Computed values

[r²SCAN] Cs4AuSe (I41/amd): unscreened free-electron (Drude) plasma energy = 1.16 eV, smallest principal Drude plasma energy ħω_p = 0.72 eV, lowest plasmon energy = 1.15 eV, transparency window width above the plasmon energy = 1.40 eV, fraction of incident sunlight absorbed by an opaque specimen = 80 %, luminous transmittance of a 10 nm thick film = 94 %
[r²SCAN] GaLaRh2 (R-3m, #166): unscreened free-electron (Drude) plasma energy = 4.03 eV, smallest principal Drude plasma energy ħω_p = 3.73 eV, lowest plasmon energy = 11.82 eV, fraction of incident sunlight absorbed by an opaque specimen = 41 %, luminous transmittance of a 10 nm thick film = 19 %, energy width ΔE of the hyperbolic window = 0.00 eV
[r²SCAN] Co2V2Y (I4/mmm, #139): unscreened free-electron (Drude) plasma energy = 4.33 eV, smallest principal Drude plasma energy ħω_p = 3.97 eV, lowest plasmon energy = 15.56 eV, fraction of incident sunlight absorbed by an opaque specimen = 44 %, luminous transmittance of a 10 nm thick film = 19 %, energy width ΔE of the hyperbolic window = 0.00 eV
[r²SCAN] As2Bi3Sc6Te (C2/m, #12): unscreened free-electron (Drude) plasma energy = 2.87 eV, smallest principal Drude plasma energy ħω_p = 2.62 eV, lowest plasmon energy = 16.14 eV, fraction of incident sunlight absorbed by an opaque specimen = 57 %, luminous transmittance of a 10 nm thick film = 31 %, energy width ΔE of the hyperbolic window = 0.00 eV